Computed values

zirconium vanadium bromide (ZrVBr6) (P-31m)
functional: optPBE-vdW
volume: 31.4 Å³ per atom

calcium manganese fluoride (CaMnF6) (R-3), ε_biax = +1% in the (0001) plane
functional: HSE
lowest optical phonon at the zone centre (negative if imaginary): 49.41 cm⁻¹